{"compound": "antipolar orthorhombic (Pbca) ZrO₂ doped with 6.25 cat.% Sr, charge-compensated by oxygen vacancies on 3.12% of the O sites", "system": "coherent with the (111) plane of the polar phase at 0% biaxial strain, in its own most stable orientation, one SQS supercell (Zr₃₀Sr₂O₆₂)", "method": "r2SCAN+rVV10", "effective coordination number of Sr": 7.3, "mean bond length of Sr [Å]": 2.532, "effective coordination number of Zr": 6.5, "mean bond length of Zr [Å]": 2.141, "effective coordination number of O": 3.3, "mean bond length of O [Å]": 2.144}
{"compound": "perovskite cell of 8 SrTiO₃ units with 2 of its strontium atoms replaced by lead", "system": "one SQS, cell shape and volume relaxed to zero stress, space group Pm", "method": "r2SCAN+rVV10", "remark": "not checked against measurements", "effective coordination number of Sr": 11.6, "largest displacement of Sr from its ideal site [Å]": 0.11, "mean bond length of Ti [Å]": 1.945, "shortest bond of Ti [Å]": 1.861, "effective coordination number of Ti": 5.8, "largest displacement of Ti from its ideal site [Å]": 0.13}
{"compound": "polar o-Hf₀.₅Zr₀.₅O₂ with 3.12% of the cations replaced by Sr and 1.56% of the O sites left vacant as compensation", "system": "coherent with the (111) plane of the polar phase at -2% biaxial strain, in its own most stable orientation, one SQS supercell (Zr₁₆Hf₁₅SrO₆₃)", "method": "r2SCAN+rVV10", "effective coordination number of Sr": 6.3, "mean bond length of Sr [Å]": 2.425, "effective coordination number of Hf": 6.7, "mean bond length of Hf [Å]": 2.114, "effective coordination number of Zr": 6.7, "mean bond length of Zr [Å]": 2.130}
{"compound": "ZrO₂ + 6.25 at.% Sr + 6.25 at.% W (cation basis), orthorhombic Pbca, antipolar", "system": "σ = 0, single SQS configuration, Zr₂₈Sr₂W₂O₆₄", "method": "r2SCAN+rVV10", "effective coordination number of Sr": 6.9, "mean bond length of Sr [Å]": 2.399, "effective coordination number of Zr": 6.7, "mean bond length of Zr [Å]": 2.147, "effective coordination number of W": 6.6, "mean bond length of W [Å]": 1.982}
{"compound": "polar o-HfO₂ with 6.25% of the cations replaced by Sr and 3.12% of the O sites left vacant as compensation", "system": "coherent with the (001) plane of the polar phase at +2% biaxial strain, in its own most stable orientation, one SQS supercell (Hf₃₀Sr₂O₆₂)", "method": "r2SCAN+rVV10", "effective coordination number of Sr": 6.1, "mean bond length of Sr [Å]": 2.459, "effective coordination number of Hf": 6.4, "mean bond length of Hf [Å]": 2.129, "effective coordination number of O": 3.2, "mean bond length of O [Å]": 2.132}